Calculated properties

[DD-RSH-CAM] ordered Mg0.125Zn0.875Se in F-43m, tantalum interstitial defect (Ta_{i}), an ordered alloy (remark: a lower state may be missing; this method missed its lab check on levels): zero-phonon line energy E_ZPL for capture of an electron by the defect with charge +3 = 2.53 eV, d_FC (electron capture, initial charge state +3) = 0.26 eV, average phonon energy for electron capture in charge state +3 = 27 meV, S (Huang–Rhys, lower bound) for e⁻ capture at q = +3 = 9.6, classical energy barrier to non-radiative electron capture by the defect in charge state +3 = 5.06 eV, luminescence band maximum for radiative capture of an electron by the defect with charge +3 = 2.27 eV
[r²SCAN+rVV10] H-adsorbed β-Si3N4(10-10) (9.1 atoms/nm² added to the pristine surface), 1.32 nm² cell (remark: a rebuilt layer, which a real surface needn't reach): number of severed backbonds in the slab cell = 3
[r²SCAN on HSE06 geometries] α-Al2O3, calcium replacing aluminum next to lanthanum replacing aluminum (CaAl–LaAl), charge 0, spin 1/2, about C1 symmetry, nucleus: O with 4 Al at 1.84 to 1.98 Å, 2.74 Å from the atom with the most spin (remark: in a test radical the isotropic part was over 25% off the all-electron value): ¹⁷O A_iso = -4.54 MHz, A_dip(¹⁷O) (A∥ = A_iso + 2A_dip) = -4.18 MHz
[rev-vdW-DF2] SiH2I2 adsorbed on Ni-terminated δ-Ni2Si(100) (axes b < a < c) precovered with 22.9 Ni per nm², 1.05 nm² cell (remark: this method missed its lab check on clean surfaces; it may split as it lands): adsorption energy ΔE_ads (exothermic negative) = -1.60 eV
[r²SCAN-D4//ωB97X-D3(BJ)] oxidative addition reaction Rh(CH2CHCH2)(CO)2 + H2S → RhH(CH2CHCH2)(SH)(CO)2 in the gas phase (remark: the same calculation in ωB97M-V missed its lab check on transition metals' reaction enthalpies; a species has a lower, rearranged form; the path may end in a higher isomer of the product): ΔH_rxn at 298 K = 3.9 kJ mol⁻¹
[B3LYP-D4/C-PCM with no outer waters] [Ga(C2O4)3]3- (solvent: water), octahedral, singlet, ligand bound by 6 carboxyl O; ligand, in any protonation state: oxalate: zero-point vibrational energy = 209.6 kJ mol⁻¹, coordination number of the Ga center = 6
[optB88-vdW//rev-vdW-DF2] the reaction Ru(C2H5)Cp(CO)2* → Ru(C2H4)Cp(CO)2* + H* on Ru(10-15) precovered with 4.1 C2H5 per nm², 1.69 nm² cell (remark: the same calculation in rev-vdW-DF2 missed its lab check on clean surfaces' barriers; any barrier to entering the layer is left out): transition-state energy referenced to the vapor-phase reactant = -0.86 eV
[G0W0@ωB97X-D3(BJ)//ωB97X-D3(BJ)] gaseous SeO2F, name: fluorodioxoselenium (remark: not checked against measurements): binding energy of the occupied level numbered 13 from the HOMO, degenerate sets counted once = 17.5 eV, binding energy of the occupied level numbered 14 from the HOMO, degenerate sets counted once = 17.8 eV, binding energy of the occupied level numbered 15 from the HOMO, degenerate sets counted once = 18.3 eV, binding energy of the occupied level numbered 16 from the HOMO, degenerate sets counted once = 21.9 eV, binding energy of the occupied level numbered 17 from the HOMO, degenerate sets counted once = 22.6 eV, binding energy of the occupied level numbered 18 from the HOMO, degenerate sets counted once = 30.7 eV
[DFT (PBEsol)] amorphous InGaZnO4 with 6.9 OH per nm², band of the bend of OH bonded to Ga (the higher in wavenumber of 2 such; one mode per cell) at the reacting site before the step O-H* + Si(OEt)4 → O-Si(OEt)3* + EtOH, 1.2 nm² cell (remark: not checked against measurements; one small patch, and a learned potential made the glass; rough, from few k-points): absolute IR intensity A per cell (E ∥ surface, both directions summed) = 93 km/mol
[RPBE] LiRh3 in Imm2 (remark: not checked against measurements): Fermi surface area (both spin channels included) = 45.4 Å⁻², v_F (Fermi-surface average) = 5.09 ×10⁵ m/s, DOS at E_F = 0.933 states/(eV atom)
[ωB97M-V//ωB97X-D3(BJ)] gas-phase dissociation AsH(NEtMe)2⁺ → AsH(NEtMe)⁺ + NEtMe (remark: not checked against measurements): D(0 K) = 1.67 eV
[optB88-vdW//rev-vdW-DF2] the reaction SiH3Cl* → SiH2Cl* + H* on Si-terminated CoSi2(111) precovered with 9.9 Cl per nm², 1.12 nm² cell (remark: the same calculation in rev-vdW-DF2 missed its lab check on clean surfaces' barriers; the layer has a lower arrangement that the search missed; the surface itself rearranges; the layer rearranges into a higher form than its reference, and a lower one may exist; may include a further rebuilding of the surface; DFT didn't follow the whole path): transition-state energy referenced to the vapor-phase reactant = 1.09 eV
[rev-vdW-DF2] reaction Al(iPr-amd)(C2H5)* → Al(iPr-amd)* + C2H5* on Al-terminated NiAl(100), iPr-amd: N,N'-diisopropylacetamidinate (remark: this method missed its lab check; the barrier may be far too high, as the top wasn't joined to the reactant; no saddle, as the path falls straight to the products): peak energy of the proposed reaction pathway with respect to the adsorbed reactant = 1.08 eV
[PBE0-D3(BJ)//ωB97X-D3(BJ)] gas-phase dissociative ionization e⁻ + Hf(OMe)4(py) → Hf(OMe)3(py) + OCH3⁺ (rearranged) + 2 e⁻, py: pyridine (remark: not checked against measurements): thermochemical threshold at 0 K = 11.40 eV
[HSE06 on r²SCAN+rVV10 geometries] cation-substituted wurtzite AlN with 12.5 Mg and 12.5 Zr atoms per 100 cation sites and the dopants filling whole columns normal to the basal plane, stress-free, Al36Mg6Zr6N48 cell, lowest unconstrained path found for polarization reversal in 48 formula units: calculated energy gap (at the transition state) = 3.88 eV
[DLPNO-CCSD(T)/CBS//B3LYP-D4 plus ωB97M-V/SMD solvation] the aqueous cleavage of the Si-Si bond of SiF3-SiH2BH3⁻ (a cluster model of boron-doped silicon) by F⁻, 3 further explicit waters, etchant at 1 mol/L, associative path (remark: this method missed its lab check; continuum solvation is poor at so high a charge): Gibbs free energy of association of the separated reactants into the reactant complex at 25 °C = 42.0 kJ mol⁻¹, ΔG_IM relative to the sum of the isolated reactants (adduct intermediate, T = 25 °C) = 18.6 kJ mol⁻¹, Gibbs energy of the second transition state relative to the separated reactants (Si-O forms, Si-Si breaks and H transfer, 25 °C) = 140.1 kJ/mol, G_rel of the product complex (25 °C, reference: infinitely separated reactants) = -106.7 kJ mol⁻¹
[r²SCAN+rVV10] clean Ti(0001), surface Ti atom (bonded to H and 9 Ti, and to O of the adsorbate; 0.1 Å above the adsorbate-free surface's top heavy atom; one of 2 alike) beside reacted iPrOH (split into C3H7O (on Ti) and H (on Ti)), coverage 0.84 per nm² (remark: other products may be lower): d(Ti–H) = 2.03 Å, shortest Ti–Ti bond = 2.76 Å, Ti-Ti bond length (max) = 3.06 Å, r(Ti_surf–O_ads) = 2.14 Å
[LAK on r²SCAN geometries] non-crystalline In–Ga–Zn oxide with [In]:[Ga]:[Zn] = 1:2:1, H on metal at an O vacancy holding one H (charge +1) (remark: such values missed their lab check, which had only other elements; a learned potential made the glass; some sites include a lasting rearrangement of the glass): ²H NQCC magnitude abs(C_Q), averaged over the 7 sites where it is bonded to 1 In and 1 Ga = 0.076 MHz, ²H NQCC magnitude abs(C_Q), averaged over the 3 sites where it is bonded to 1 In and 1 Zn = 0.055 MHz
[r²SCAN with HSE06 band edges] ordered Sc0.125Al0.875N in Cm, tantalum interstitial defect (Ta_{i}), an ordered alloy (remark: a lower state may be missing; a charge may not be stable; a further charge may be stable): q_min (lowest stable charge state) = -2 e
[r²SCAN+rVV10] germanium (100) surface in the 2×1 reconstruction with one hydrogen atom at each end of every dimer, etch step (*Ge)2(*GeH)Ge• + F2(g) → (*Ge)2(*GeH)GeF + F(g) (the dangling bond taking F from F2), 1.28 nm² cell (remark: this method missed its lab check on barriers; no saddle was found; semilocal DFT tends to lower or remove radicals' barriers): E_a from the start of the path = 0.00 eV
[ωB97M-V/SMD//B3LYP-D4] the aqueous oxidation of the Si-H bond of Si(OSiH3)2(SiH3)-H (a cluster model of silicon's native oxide) by H2SO5, 3 further explicit waters, etchant at 1 mol/L, its parts already together, multistep oxidation (remark: this method missed its lab check): Gibbs free energy of association of the separated reactants into the reactant complex at 25 °C = 33.2 kJ mol⁻¹, free energy of activation from the separated reactants to the first transition state at 25 °C (Si–O bond formation with 3 hydrogen transfers) = 86.6 kJ mol⁻¹, Gibbs energy of TS II relative to the separated reactants, H–O bond formation, Si–H bond cleavage, O–O bond cleavage and 3 H transfers, 25 °C = 120.2 kJ mol⁻¹, G_rel of the product complex (25 °C, reference: infinitely separated reactants) = -439.9 kJ mol⁻¹
[PBE0-D3(BJ)//ωB97X-D3(BJ)] gas-phase dissociative electron attachment e⁻ + SbMe2(NHtBu) → SbMe2 + NHtBu⁻ (remark: not checked against measurements): thermochemical threshold at 0 K = 1.84 eV
[transition-state theory on PBEsol] lone Ir adatom at a square-microfaceted A step on Hf(0001) (remark: the same calculation in r2SCAN+rVV10 missed its lab check on barriers): terrace site-to-site jump frequency per path at 25 °C = 22000 s⁻¹, terrace site-to-site jump frequency per path at 100 °C = 920000 s⁻¹, terrace site-to-site jump frequency per path at 250 °C = 6.6e+07 s⁻¹, terrace site-to-site jump frequency per path at 400 °C = 7.1e+08 s⁻¹
[ωB97M-V//r²SCAN+rVV10] defective α-AlF3(01-12) surface with one AlF3 added as an ad-unit, reaction Al(NH2)* + 2 F* → AlF2(NH2)(g) at the added Al atom (originally bonded to 5 F), 1.92 nm² cell (remark: not checked against measurements): desorption energy (E_des) of the etch product = 3.82 eV
[r2SCAN meta-GGA] HfO2:La (Pca2₁, La on 6.25% of cation sites, 1.56% of O sites vacant for charge balance), dopants filling adjacent (010) cation planes in turn, stress-free, Hf30La2O63 cell, uniform polarization reversal through the tetragonal structure (remark: the same calculation in r2SCAN+rVV10 missed its lab check; the tetragonal structure is distorted; real films switch at far lower fields): E_c,int from the path's maximum slope, forward direction = 27.8 MV/cm, intrinsic switching field from the maximum slope of the energy path, backward = 14.9 MV/cm
[r²SCAN+rVV10 on rev-vdW-DF2 geometries] bare β-Ga2O3(010), ordered monolayer of the amine C6H7N (R-NH2 → RNH2*, R = phenyl), 1.46 molecules per nm², 1 per cell (remark: not checked against measurements; the uncoated surface has a lower, rebuilt form): reaction energy per molecule relative to the uncoated surface and gas-phase molecules (negative = favorable) = -2.11 eV
[RPBE on r²SCAN geometries] Ta4N3 in I4/mmm, sodium interstitial defect (Na_{i}), vacancy-ordered rock-salt structure (remark: not checked against measurements): solution energy of Na relative to bulk Na = 8.72 eV
[binary-encounter-Bethe (BEB) theory on G0W0 levels//ωB97X-D3(BJ)] gaseous SiH2Br2, name: dibromosilane (remark: this method missed its lab check): total electron ionization (EI) cross-section maximum = 12.3 Å²
[HSE06 on r²SCAN geometries] non-crystalline In–Ga–Zn oxide with [In]:[Ga]:[Zn] = 5:1:3, Zn atom (bonded to 4 O; 3.64 Å from the defect) at an O vacancy holding two H (charge 0; as two H on metals; the missing O was bonded to 2 In, 1 Ga and 1 Zn; nearest metals Zn at 2.1 Å, Ga at 2.1 Å, In at 2.2 Å, In at 2.3 Å and In at 3.4 Å) (remark: such values missed their lab check; a learned potential made the glass): nuclear quadrupole coupling constant C_Q of ⁶⁷Zn = -17.8 MHz
[rev-vdW-DF2] inward migration of Cl at the Si-terminated t-WSi2(112) surface, 1.2 Cl atoms/nm², from its most stable site on the surface to that 2.15 to 4.3 Å deep (remark: not checked against measurements; rough, as the saddle is mainly a motion of other atoms; the saddle leads to a state with a displaced host atom): zero-point energy correction to the barrier = 0 eV
[r2SCAN meta-GGA] TiC in Fm-3m, helium trapped by the titanium vacancy, He next to 5 Ti and 14 C, host C displaced off the lattice sites (remark: rough, from a coarse k-mesh): defect relaxation volume = 1.4 Å^3
[RPBE] Au_6 on clean RuAl(110), lowest form found, unreacted with the surface (remark: the same calculation in r2SCAN+rVV10 missed its lab check; a larger cell may hold a lower, longer shape): binding energy per atom relative to isolated adatoms (positive = bound) = 0.06 eV, adatom detachment energy (one atom, final state an isolated adatom) = 0.03 eV, E_form per atom (vs. bulk metal) = -0.29 eV, per-atom atomisation energy of the adsorbed cluster into gas-phase atoms, leaving the clean slab = 2.74 eV, energy to split into supported clusters of 4 and 2 atoms = 0.01 eV, energy to split into supported clusters of 3 and 3 atoms = -0.03 eV